Calculated properties

With DFT (PBEsol), we obtain for the (100) BBaPRu2 surface (I4mm, no. 107) (8.0 Å film) a N(E) within ~0.2 eV of E_F of 0.511 states/eV per atom.

With HISS, we obtain for the (11-20) AuBa2Mg surface (R3m, no. 160) (19.0 Å film) a N(E) within ~0.2 eV of E_F of 0.760 states/eV per atom.

With BEEF-vdW, we obtain for the (0001) CuPd3 surface (P6_3/mmc, no. 194) (11.1 Å film) a N(E) within ~0.2 eV of E_F of 1.381 states/eV per atom.

With HISS, we obtain for the (10-11) surface of MgCu2Zn4 (R-3m) (10.8 Å film) (remark: doubtful: the cells may differ in a second way, such as a distortion that only some of them made, so their differences needn't come from the stated change) a N(E) within ~0.2 eV of E_F of 0.251 states/eV per atom.

Calculations on the (11-20) Cu2PdY4Zn surface (R-3m, no. 166) (7.3 Å film) with HSE06 hybrid DFT yield a N(E) within ~0.2 eV of E_F of 0.709 states/eV per atom.

With HSEsol, we obtain for the (110) surface of Ir2CoZn (P4mm) (7.6 Å film) a N(E) within ~0.2 eV of E_F of 0.486 states/eV per atom, a spin polarisation near the Fermi level of 6.89 % and a maximum spin magnetic moment on a single atom of 2.118 μ_B.

With DFT-LDA, we obtain for the (010) surface of Hf2NiGe2 (C2/m) (7.8 Å film) a N(E) within ~0.2 eV of E_F of 0.777 states/eV per atom.

With DFT (PBEsol), we obtain for the (001) NaCl-type NNp surface (19.2 Å film) a N(E) within ~0.2 eV of E_F of 2.222 states/eV per atom and a spin polarisation near the Fermi level of 75.97 %.

Calculations on a sheet of MoSe4Ti (Cm, no. 8) (3 layers) with r²SCAN+D3(BJ) yield a N(E) within ~0.2 eV of E_F of 0.522 states/eV per atom.

With DFT-LDA, we obtain for the (001) GaPd5Pt6 surface (Immm, no. 71) (17.5 Å film) a N(E) within ~0.2 eV of E_F of 1.401 states/eV per atom.

With HSE06 hybrid DFT, we obtain for the (001) surface of Sr3Au2Sn2 (C2/m) (7.6 Å film) a N(E) within ~0.2 eV of E_F of 0.753 states/eV per atom.

Calculations on C3Ti2Zr (I4/mmm, no. 139) with HISS yield a N(E) within ~0.2 eV of E_F of 0.086 states/eV per atom.

Calculations on a (11-20) film of Mg2Pd3Sb (about 9 Å thick (on the ordered crystal's own axes), with Li for the outermost Mg) with vdW-DF2 yield a N(E) within ~0.2 eV of E_F of 0.406 states/eV per atom.

Calculations on FeRhNi2 (I4/mmm) with DFT-LDA yield a N(E) within ~0.2 eV of E_F of 1.187 states/eV per atom, an average electron speed at the Fermi level of 2.211 10⁵ m/s, a spin polarisation near the Fermi level of -30.88 % and a maximum spin magnetic moment on a single atom of 2.717 μ_B.

With mBEEF, we obtain for the (110) AuTa3 surface (P4/mmm, no. 123) (9.5 Å film) (remark: doubtful) a N(E) within ~0.2 eV of E_F of 0.846 states/eV per atom.

Calculations on the (010) Cu2MnZn6 surface (C2/m, no. 12) (7.6 Å film) with r2SCAN meta-GGA (remark: not the ground state; doubtful) yield a N(E) within ~0.2 eV of E_F of 0.383 states/eV per atom and a spin polarisation near the Fermi level of -28.91 %.

Calculations on the (010) Al5BaPd2 surface (Immm, no. 71) (11.0 Å film) with r2SCAN meta-GGA yield a N(E) within ~0.2 eV of E_F of 0.404 states/eV per atom.

Calculations on NbSc2Si2 (P4/mbm, no. 127) with optPBE-vdW yield a N(E) within ~0.2 eV of E_F of 0.817 states/eV per atom.

Calculations on the (11-20) surface of Fe3Ga2 (R-3m) (8.1 Å film) with DFT-LDA yield a N(E) within ~0.2 eV of E_F of 0.986 states/eV per atom, a spin polarisation near the Fermi level of -40.32 % and a maximum spin magnetic moment on a single atom of 2.303 μ_B.

With DFT (PBEsol), we obtain for the (110) surface of Hf3MoRu2 (P4/mmm) (11.4 Å film) a N(E) within ~0.2 eV of E_F of 0.972 states/eV per atom.

With HSE06 hybrid DFT, we obtain for the (110) MoPdTa2 surface (P4/mmm, no. 123) (4.6 Å film) a N(E) within ~0.2 eV of E_F of 0.782 states/eV per atom.

With r2SCAN meta-GGA, we obtain for the (110) surface of Sc5FeZn4 (P4/mmm) (4.6 Å film) a N(E) within ~0.2 eV of E_F of 1.143 states/eV per atom.

Calculations on the (110) Al5IrRh4 surface (P4/mmm, no. 123) (8.4 Å film) with r²SCAN+D3(BJ)+SOC yield a N(E) within ~0.2 eV of E_F of 0.373 states/eV per atom.

With MS-B86bl, we obtain for Ga4Rh (P-42_1c, no. 114) a N(E) within ~0.2 eV of E_F of 0.271 states/eV per atom.

With DFT (PBEsol), we obtain for the (11-20) O6UV2 surface (P-31m, no. 162) (9.9 Å film) (remark: doubtful) a N(E) within ~0.2 eV of E_F of 0.795 states/eV per atom and a spin polarisation near the Fermi level of 99.03 %.

With HISS, we obtain for the (001) AgAl surface (Fd-3m, no. 227) (8.0 Å film) a N(E) within ~0.2 eV of E_F of 0.342 states/eV per atom.

Calculations on CoAl5 (P-3m1) with optB88-vdW yield a N(E) within ~0.2 eV of E_F of 0.457 states/eV per atom, a spin polarisation near the Fermi level of -15.26 % and a maximum spin magnetic moment on a single atom of 0.505 μ_B.

With BEEF-vdW, we obtain for Au2PSr (I-4m2, no. 119) a N(E) within ~0.2 eV of E_F of 0.525 states/eV per atom, an average electron speed at the Fermi level of 3.635 10⁵ m/s, a G_Hill of 11.28 GPa, a polycrystalline Young's modulus (Hill) of 31.86 GPa, a C11 of 128.1 GPa and a C12 of 26.08 GPa.

Calculations on the (110) surface of Sc2Pd2Ge (C2/c) (9.5 Å film) with r²SCAN+D3(BJ)+SOC yield a N(E) within ~0.2 eV of E_F of 0.612 states/eV per atom.

With GAM, we obtain for orthorhombic B2Ru a N(E) within ~0.2 eV of E_F of 0.211 states/eV per atom.

Calculations on the (100) CaCo2PSi surface (I4mm, no. 107) (5.7 Å film) with r2SCAN meta-GGA yield a N(E) within ~0.2 eV of E_F of 0.619 states/eV per atom.

With BLYP, we obtain for the (110) surface of FeRhPd (P4/nmm) (3.8 Å film) (remark: doubtful) a N(E) within ~0.2 eV of E_F of 1.494 states/eV per atom.